DFT results

## c-boron nitride, C(B)–S(N) center, charge +1, spin 1/2, about C3v symmetry, nucleus: C with 3 N at 1.46 Å and 1 S at 1.99 Å, part of the defect and with the most spin
HSE06 results
¹³C isotropic hyperfine parameter a_iso: 115 MHz
dipolar ¹³C hyperfine coupling constant T (A∥ = a_iso + 2T): 65.8 MHz
∫(ρ↑ − ρ↓) dV over the atom's Voronoi cell: 0.489 electrons
atomic s spin population ρs (PAW sphere): 0.027 electrons
Np↑ − Np↓ in the atom's PAW sphere: 0.338 electrons

## isolated W(ads) on biaxially strained Cu(110) (ε = −3%, compressive)
PBEsol results
remark: the same calculation in r2SCAN+rVV10 missed its lab check on metal adatoms; the adatom is metastable, as it's lower once it enters or rearranges the surface; the adatom is partly embedded, or the surface buckles under it
adsorption energy referenced to the isolated gas-phase atom (negative if bound): -5.317 eV

## B on Ni's site in amorphous Ni50Ta50, mean over sites
RPBE on r2SCAN geometries results
remark: not checked against measurements; a learned potential made the glass; only 2 sites gave a value; sites were chosen for an easy hop of the host's atom
vacancy binding energy, Eb, with a neighbouring Ni vacancy (positive if attractive): 0.40 eV
barrier to jump into a neighbouring Ni vacancy: 1.25 eV

## hydroxylated anatase TiO2(001) surface (4.7 terminal OH/nm²), surface Ti atom (bonded to 6 O; 1.4 Å below the adsorbate-free surface's top heavy atom) beside reacted XeF2 (split into Xe (with no bond to the surface) and 2 × F (on Ti)), 0.78 nm⁻² coverage
HSE06 ΔSCF on r2SCAN+rVV10 geometries results
remark: its lab check passed, but had no case like this; the real surface's full reconstruction is left out; other products may be lower; less sure for a transition metal in a compound
Ti 2p3/2 CLS relative to the substrate component: -0.33 eV